H_i near the a-Al2O3/a-InGaZnO4 interface, amorphous Al2O3 layer, 5.2 Å away from interface 2, bonded to 1 oxygen when the charge is +1 and to 3 aluminum when it is -1; TASK (remark: one site in one model; a metastable level in HSE06; its depth differs with its charge; the same calculation in HSE06 missed its lab check); 0/-1 CTL referenced to the VBM of amorphous InGaZnO4 1.24 eV
H_i near the a-SiO2/a-InGaZnO4 interface, site in a-InGaZnO4 at 1.9 Å from interface no. 2, coordinated by 1 O in the +1 state and by 1 O in the -1 state; TASK (remark: one site in one model; a metastable level in HSE06; the H stays a proton, with its electrons on the stack's own atoms; the same calculation in HSE06 missed its lab check); 0/-1 CTL referenced to the VBM of amorphous InGaZnO4 1.45 eV